First-principles data

Hf5NbFe4 in P4/mmm by DFT (r2SCAN) → K0 142 GPa
K4Y3UTe8 in R-3m by hybrid DFT (HSE06) → calculated VBM–CBM gap 1.32 eV